Simulation summary

According to ωB97M-V//ωB97X-D3(BJ), the gas-phase dissociation ZnMe(SiMe3) → ZnMe + SiMe3 (remark: not checked against measurements) has a dissociation energy at 0 K of 2.97 eV.
At the harmonic transition-state theory on r2SCAN+rVV10//rev-vdW-DF2 level, the reaction Rh(CH2CHCH2)3* + H* → Rh(CH2CHCH2)2* + CH3CHCH2* on Rh(111) precovered with 12.7 H per nm² (1.57 nm² cell) (remark: the same calculation in rev-vdW-DF2 missed its lab check on clean surfaces' barriers; the path may rise further; only an estimate, as no saddle converged; the slab's lower magnetic state isn't used; may be too fast, as any rise to the separated fragments isn't counted) shows a log10(kf/s⁻¹) at 200 °C, per site at unit coverages of 6.9, a log10(kf/s⁻¹) at 300 °C, per site at unit coverages of 7.8 and a log10(kf/s⁻¹) at 400 °C, per site at unit coverages of 8.5.
According to GGA-PBEsol, the band of the torsion of OH bonded to Ge (the higher in wavenumber of 2 such; one mode per cell) at the reacting site after the step O-H* + Hf(NEtMe)4 → O-Hf(NEtMe)3* + HNEtMe on OH/H-terminated Ge(100)-(2×1) (one of each per dimer, all OH on the same side of the dimer row) (1.3 nm² cell) (remark: the product may have lower forms) has a harmonic normal-mode frequency of 811 1/cm.
At the PBEsol ΔSCF on r2SCAN+rVV10 geometries level, a surface O atom (bonded to H and Si, and to Zr of the adsorbate; level with the adsorbate-free surface's top heavy atom) beside the adsorbed product of the step O-ZrCl3* + H2O → O-ZrCl2(OH)* + HCl (earlier: ZrCl4 binds at O-H and loses Cl as HCl) on α-cristobalite SiO2(101) surface with 4.9 single silanol groups per nm² (coverage 0.61 per nm²) (remark: its lab check passed, but had no case like this; the product may have lower forms) shows an O 1s core-level binding energy (CLBE, from the surface's pre-adsorption vacuum level, aligned to one measured peak) of 539.07 eV and an O 1s BE shift from the substrate signal of 1.13 eV.
At the HSE06 on r2SCAN geometries level, a Zn atom (bonded to 4 O; 3.48 Å from the defect) at an O vacancy (charge +2; the missing O was bonded to 1 In and 2 Ga; nearest metals Ga at 2.2 Å, In at 2.3 Å, Ga at 2.4 Å, Ga at 3.4 Å and Zn at 3.5 Å) in amorphous indium gallium zinc oxide with an atomic ratio of In:Ga:Zn = 2:3:1 (remark: such values missed their lab check; a learned potential made the glass) shows a ⁶⁷Zn quadrupole coupling constant (C_Q) of 29.3 MHz.
At the HSE06-D3//r2SCAN+rVV10 level, AlMe2Cl adsorbed on bare α-Al2O3(0001) (coverage 0.73 per nm², intact) (remark: not checked against measurements; counts from the monomer, though the vapour can be largely dimers) shows an electronic adsorption energy ΔE_ads, exothermic negative of -4.56 eV.
At the r2SCAN+rVV10 level, hexafluorobutadiene adsorbed on Mo(110), with half a layer of O in threefold hollows (2×1) (coverage 0.89 per nm², intact) (remark: not checked against measurements; a bond of the surface opens) shows an electronic adsorption energy ΔE_ads, exothermic negative of -1.26 eV.
At the GGA-PBEsol level, wurtzite AlN with Hf on 8.33% of the cation sites and C on 8.33% of the anion sites (stress-free, one quasi-random Al44Hf4C4N44 cell, uniform polarization reversal through the layered hexagonal structure) (remark: the same calculation in r2SCAN+rVV10 missed its lab check; real films switch at far lower fields) shows a theoretical intrinsic coercivity from the steepest slope of the polarization-reversal path, forward of 22.4 MV/cm and an intrinsic Ec from the steepest slope of the path (backward) of 19.8 MV/cm.
According to one-shot HSE06 on r2SCAN+rVV10 orbitals and geometries, a free-standing (112) film of 8 cation layers cut from tetragonal (P42/nmc) HfO2 (indexed on a 3.6 × 3.6 × 5.2 Å cell, with 2 × (O replaced by 2 F) on each face per 36 Å² cell) (remark: not checked against measurements) has a ΔE_bulk of the parent phase relative to the m-phase (P21/c) of 155.5 meV per cation.
At the LAK on r2SCAN geometries level, a Zn atom (bonded to 4 O; 3.75 Å from the defect) at an O vacancy (charge 0; the missing O was bonded to 1 Ga and 2 Zn; nearest metals Zn at 1.4 Å, Ga at 1.5 Å, Zn at 2.2 Å, Ga at 3.2 Å and Ga at 3.5 Å) in amorphous gallium zinc oxide with an atomic Ga:Zn ratio of 1:2 (remark: such values missed their lab check; a learned potential made the glass; the sign means little, as η is near 1) shows a ⁶⁷Zn quadrupole coupling constant (C_Q) of -19.5 MHz.
At the TASK on r2SCAN geometries level, GaAs (F-43m) with Mg on 3.7% of the Ga sites (8.1×10²⁰ cm⁻³) (periodic array of neutral dopants, at the undoped r2SCAN lattice, no spin-orbit coupling) (remark: the same calculation in HSE06 missed its lab check) shows an increase in the optical gap ΔEg,opt of 0.441 eV, a hole Drude effective mass of 0.433 m₀ and an ωp (unscreened) of 1.61 eV.
According to r2SCAN on r2SCAN+rVV10 geometries, one H2O molecule in a-Al3O3N (at one cell's lowest site, centred 1.88 Å from the nearest atom of the undisturbed glass, closest contact H to O 1.77 Å) (remark: not checked against measurements; a learned potential made the glass; bonds of the glass change; for the intact gas, which may also react with the glass) has a binding energy of the dissolved species in the host (free gas as zero, negative if bound) of 0.08 eV.
At the r²SCAN level, an interstitial O2 molecule in amorphous Ga2O3 (charge -2, as a peroxide ion, with O bonded to Ga at 1.90 Å, Ga at 2.22 Å, and O bonded to Ga at 2.01 Å, Ga at 2.21 Å, Ga at 2.29 Å) (remark: a learned potential made the glass) shows an interatomic distance in the O–O bond of 1.467 Å, a wavenumber of the highest harmonic normal mode of the defect in a frozen host of 894 1/cm and an average partial charge of that oxygen from Bader analysis of -0.71 e.
At the r2SCAN on r2SCAN+rVV10 geometries level, a surface W atom (bonded to 10 W, and to Cl of the adsorbate; level with the adsorbate-free surface's top heavy atom; one of 3 alike) beside the adsorbed product of the step MoO2Cl2 → MoO2Cl* + Cl* on W(110) (clean surface) (coverage 0.88 per nm²) (remark: the product may have lower forms) shows a ground-state q_Bader(W) of 0.12 e, a Bader atomic charge q(W) in the core-hole final state, hole charge counted of -0.43 e and a range of initial-state W 4f7/2 core-level shifts among like atoms (max − min) of 0.08 eV.
At the r²SCAN level, a Zn atom (bonded to 4 O; 3.73 Å from the defect) at an O vacancy holding one H (charge +1; as H on metal; the missing O was bonded to 3 In and 1 Ga; nearest metals Ga at 1.8 Å, In at 2.4 Å, In at 2.5 Å, In at 2.5 Å and Ga at 3.6 Å) in amorphous indium gallium zinc oxide with an atomic ratio of In:Ga:Zn = 2:1:2 (remark: such values missed their lab check; a learned potential made the glass) shows a ⁶⁷Zn quadrupole coupling constant (C_Q) of 18.4 MHz and an EFG asymmetry parameter η of 0.46.
At the PBEsol (partly with r2SCAN force constants) + T-matrix and Boltzmann transport level, a C-for-P substitution (CP) in gallium phosphide (charge -1, no free-carrier scattering, 1e20 defects/cm³) (remark: the same calculation in r2SCAN missed its lab check on dopants that give free carriers) shows an average defect scattering rate of 0.5 THz phonons from mass contrast alone of 0.00080 ns⁻¹, an average defect scattering rate of 1 THz phonons from mass contrast alone of 0.014 ns⁻¹, an average defect scattering rate of 1.5 THz phonons from mass contrast alone of 0.079 ns⁻¹, an average defect scattering rate of 2 THz phonons from mass contrast alone of 0.34 ns⁻¹ and an average defect scattering rate of 3 THz phonons from mass contrast alone of 3.3 ns⁻¹.
At the r2SCAN+rVV10 level, antipolar o-Hf0.5Zr0.5O2 (Pbca) with 6.25% Sc cation substitution compensated by 1.56% vacancies on the O sublattice (clamped to the polar phase's (111) plane at +3% biaxial strain, in its own lowest orientation, one quasi-random Hf15Zr15Sc2O63 cell) (remark: not checked against measurements) shows a relative energy with respect to the ferroelectric Pca2_1 film of -0.1 meV per formula unit.
According to harmonic transition-state theory on RPBE//rev-vdW-DF2, the reaction SiBr2* → SiBr* + Br* on Si-terminated Mo3Si(110) has a base-10 logarithm of the forward reaction rate constant in s⁻¹ at 200 °C of 9.9, a base-10 logarithm of the forward reaction rate constant in s⁻¹ at 300 °C of 10.5, a base-10 logarithm of the forward reaction rate constant in s⁻¹ at 400 °C of 10.8, a log10 of the reverse rate constant in s⁻¹ at 300 °C, per site at unit coverages of 9.0 and a log10 of the reaction probability per gas-surface collision at 300 °C of 0.0.
At the transition-state theory with Eckart tunneling on ωB97M-V//ωB97X-D3(BJ) level, the gas-phase reaction HfCp2Cl2 + SiH3OSiOSiH3 → Hf(SiCl(OSiH3)2)Cp2Cl (second reactant: a molecular model of a twofold Si, which is a silylene; surface modeled: silica) (remark: not checked against measurements; overstated, as the saddle lies below the reactants) shows a base-10 logarithm of the high-pressure-limit probability of reaction per collision at 100 °C of -4.4, a base-10 logarithm of the high-pressure-limit probability of reaction per collision at 200 °C of -4.9, a base-10 logarithm of the high-pressure-limit probability of reaction per collision at 300 °C of -5.3 and a base-10 logarithm of the high-pressure-limit probability of reaction per collision at 400 °C of -5.5.
According to r2SCAN+rVV10, AgNbO3 with the perovskite structure (stress-free, space group P21/c, pseudocubic axes a ≤ b ≤ c) has a unit-cell edge length a of 3.911 Å, a b-axis length of 3.911 Å, a cell parameter along the c axis of 3.958 Å and a unit-cell volume per formula unit (V/Z) of 60.52 Å^3.
According to B2GP-PLYP-D3(BJ)//ωB97X-D3(BJ), the gas-phase dissociative electron attachment e⁻ + tBuNH2 → NHtBu + H⁻ (parent molecule: tert-butylamine) (remark: not checked against measurements) has a 0 K thermochemical limit for the reaction of 3.67 eV.
According to r2SCAN-D4//ωB97X-D3(BJ), the electron-induced heterolytic cleavage C5F12 → CF3CF2CFCF2CF3⁺ + F⁻ with isomerization of the cation in the gas phase (parent molecule: perfluoropentane) (remark: not checked against measurements) has a 0 K thermochemical limit for the reaction of 10.71 eV.
At the RPBE//r2SCAN+rVV10 level, the reaction HfBr* + 3 F* → Hf vacancy + HfF3Br(g) at a top Hf atom (originally bonded to 6 F) on HfF4(100) (1.52 nm² cell) (remark: not checked against measurements) shows a ΔE_des of the etch product of 0.62 eV.
At the PBEsol ΔSCF on r2SCAN+rVV10 geometries level, a surface O atom (bonded to H and Ga, and to Ga of the adsorbate; 0.3 Å below the adsorbate-free surface's top heavy atom) beside the adsorbed product of the step O-H* + O-GaMe2* → (O)2GaMe* + CH4 (earlier: GaMe3 binds at O-H and loses Me as CH4) on amorphous InGaZnO4 with 6.9 OH per nm² (coverage 0.86 per nm²) (remark: its lab check passed, but had no case like this; one small patch, and a learned potential made the glass; the surface is metastable, as it has a lower form; the product may have lower forms) shows an O 1s core-level binding energy (CLBE, from the surface's pre-adsorption vacuum level, aligned to one measured peak) of 537.62 eV and an O 1s BE shift from the substrate signal of 2.98 eV.